Computed values

Q: What does r²SCAN give for Y3Ga5S12 (space group Ia-3d)?
A: The field gradient Vzz (Y) is -2.38 ×10²¹ V/m², the field gradient's asymmetry (Y) is 0.55, the field gradient Vzz (S) is 8.24 ×10²¹ V/m², the field gradient's asymmetry (S) is 0.64, the quadrupole coupling size (S) is 13.8 MHz and the highest NQR line (S) is 7.37 MHz.

Q: What does r²SCAN give for ZrTi$_{2}$Pd$_{8}$ (space group C2/m, No. 12)?
A: The field gradient Vzz (Zr) is -2.50 ×10²¹ V/m², the field gradient's asymmetry (Zr) is 0.97, the quadrupole coupling size (Zr) is 10.7 MHz, the highest NQR line (Zr) is 2.83 MHz, the field gradient Vzz (Ti) is -0.36 ×10²¹ V/m² and the field gradient's asymmetry (Ti) is 0.55.

Task: estimate the r2SCAN+rVV10 result for Ag$_{2}$ScTe$_{3}$ (space group P2$_{1}$/m, No. 11).
Answer: field gradient Vzz (Sc) 1.71 ×10²¹ V/m², field gradient's asymmetry (Sc) 0.70, quadrupole coupling size (Sc) 9.12 MHz and highest NQR line (Sc) 1.85 MHz

Task: estimate the r2SCAN+rVV10 result for K$_{2}$NaInP$_{2}$ (space group Ibam, No. 72).
Answer: field gradient Vzz (P) -5.99 ×10²¹ V/m² and field gradient's asymmetry (P) 0.04